- orthorhombic Fe2Pd3Cu3 (Immm): r²SCAN mean Bader basin volume (Fe) 11.2 Å³, mean Bader basin volume (Pd) 15.9 Å³, mean Bader basin volume (Cu) 11.4 Å³